First-principles data

[LDA] rhombohedral HfZrPb2O6 [R3m], uniaxial strain ε = +0.8% along [0001]: electron effective mass m* = 0.33 mₑ
[PBEsol] kyanite (Al2SiO5) [P-1], uniaxial strain ε = -1.5% along [001]: electron effective mass m* = 0.41 mₑ